Compound	System	Theory	Remark	Result
gaseous nBuOH⁺	doublet, rearranged, cation of: 1-butanol	ωB97X-D3(BJ)	-	zero-point vibrational energy (ZPVE) 3.695 eV
Pca2₁ ZrO2 with In on 12.5% and Nb on 12.5% of the cation sites	zero external stress, random alloy modelled by one Zr24In4Nb4O64 SQS	r2SCAN+rVV10	-	V/N_cation 33.75 Å3; average polar anion displacement relative to the fluorite structure 0.283 Å
the gas-phase dissociative electron attachment e⁻ + MoO(Me-amd) → Mo(Me-amd) + O⁻	Me-amd: N,N'-dimethylacetamidinato	PBE0-D3(BJ)//ωB97X-D3(BJ)	not checked against measurements	thermochemical threshold E_th(0 K) 5.61 eV
amorphous mixed oxide of indium, gallium and zinc in the atomic proportions 4:2:3	In atom (bonded to 6 O at 2.10 to 2.38 Å), quenched sample no. 4, free of defects	r2SCAN with semicore states	such values missed their lab check, which had only other elements; a learned potential made the glass	quadrupole coupling constant C_Q of ¹¹⁵In -172 MHz
single Pt adatom on a freestanding 1T-HfS2 monolayer	-	dielectric-dependent range-separated hybrid r2SCAN	-	lowest-energy charge state for a mid-gap Fermi level 0.00 e; maximum stable defect charge q_max 2 e; most negative thermodynamically stable charge -1 e
bare Al(111) surface	O atom (in C5MoO5; bonded to C; one of 5 alike) of the adsorbed product of the step Mo(CO)6 → Mo(CO)5* + CO*, adsorbed at an areal density of 0.91/nm²	r2SCAN on r2SCAN+rVV10 geometries	the product may have lower forms	ground-state partial charge on O from Bader analysis -1.16 e; atoms-in-molecules (AIM) charge on O with the core vacancy present and its charge counted -0.74 e; Bader electrons gained by the adsorbate upon core-hole creation (overestimates the charge transfer) 0.88; peak-to-peak variation of the initial-state oxygen 1s shift among like atoms 0.13 eV
the gas-phase dissociation AlH2(SMe) → AlH2 + SMe	-	PBE0-D3(BJ)//ωB97X-D3(BJ)	not checked against measurements	bond dissociation energy (BDE) at 0 K 3.76 eV
Yb-for-Al substitution at the (10-10) 180° domain wall of wurtzite-structure AlN	inversion boundary IDB* with zigzag structure, defect with q = 0, periodic wall area 185 Å² per defect, wall moved without bending	PBEsol on r2SCAN+rVV10 geometries	not checked against measurements	migration barrier for the domain-wall step through the defect, easier direction 5.522 eV; harder-direction activation barrier for a domain-wall step across the defect 5.662 eV; overall energy barrier for the domain wall to pass the defect, easier direction 5.665 eV; overall DW propagation barrier across the defect site (harder direction) 5.665 eV; domain-wall propagation barrier in the absence of the defect, at equal wall area 5.594 eV
step in which adsorbed CH2CC and adsorbed O react to give adsorbed CHCC and adsorbed OH on Rh(211)	-	rev-vdW-DF2	not checked against measurements	ΔE_rxn (species adsorbed separately) 0.19 eV
B2 YRh	cell and coordinates from the r²SCAN meta-GGA	r2SCAN+SOC	-	ρλ at constant λ 15.3 ×10⁻¹⁶ Ω m²
RuAl (CsCl prototype), Σ5 (310)[001] symmetric tilt GB, Ta on Ru site	lowest-energy site, one solute atom per 0.84 nm²	DFT (r2SCAN)	-	minimum Ta-Ru distance from the solute 2.49 Å; minimum Ta-Al distance from the solute 2.62 Å; V_Voronoi of the Ta solute 15.9 Å3
β-Si3N4(0001) with 6.0 OH and 6.0 NH per nm²	ordered monolayer of the silanetriol C10H7F17O3Si (O-H* + R-Si(OH)3 → O-Si(OH)2R* + H2O, R = 1H,1H,2H,2H-perfluorodecyl), 2 molecules per nm², 1 per cell	rev-vdW-DF2	not checked against measurements; the silanes aren't cross-linked	per-molecule reaction energy ΔE_r (from the uncoated surface and gaseous reactant, ΔE_r < 0 favorable) -1.21 eV; ΔE_rxn per unit area (vs uncoated surface + gas, negative if exothermic) -2.4 eV/nm²
isolated Cu adatom on Mo(110) under 1.5% biaxial tensile strain	-	r2SCAN+rVV10	-	shortest distance to an Mo atom at the transition state of the lowest-barrier hop 2.48 Å; height above the topmost atom of the clean surface at the saddle point of the lowest-barrier hop 1.99 Å; Bader charge at the saddle point of the lowest-barrier hop -0.25 e; abs(m_s) of the adatom from Hirshfeld partitioning, saddle point of the lowest-barrier hop 0.00 μ_B
aniline adsorbed on clean Pd(111)	associative (non-dissociative) adsorption at 0.95 nm⁻²	r2SCAN+rVV10	-	adsorbate net charge from Bader analysis 0.14 e; ΔWF on adsorption -1.16 eV
bare NiSi(010), in the setting Pnma, whose b is the shortest axis	surface Ni atom (bonded to 4 Si, and to Cl of the adsorbate; 0.1 Å above the adsorbate-free surface's top heavy atom) beside reacted AlMeCl2 (split into AlCl2 (on Ni and Si) and CH3 (on Si)), coverage 0.89 per nm²	PBEsol ΔSCF on r2SCAN+rVV10 geometries	its lab check passed, but had no case like this; the thin slab distorts; the surface is metastable, as it has a lower form; its calibration, in a metal, may not carry over; other products may be lower	binding energy E_b of the nickel 2p3/2 level with respect to the Fermi energy after calibration to one experimental line 852.73 eV
InGaZnO4 in the amorphous phase	Zn atom (neighbours O at 1.96, 1.96 and 1.99 Å; H at 1.60 Å; nearest metal Ga at 2.91 Å; 1.6 Å from the defect) at an O vacancy holding two H (charge 0; as two H on metals; the missing O was bonded to 3 In and 1 Zn; nearest metals Zn at 1.9 Å, In at 2.2 Å, In at 2.2 Å, In at 2.3 Å and Zn at 3.0 Å)	HSE06 ΔSCF on r2SCAN geometries	not checked against measurements; a learned potential made the glass	ΔBE(Zn 2p) relative to the Zn mean in the defect-free film 0.43 eV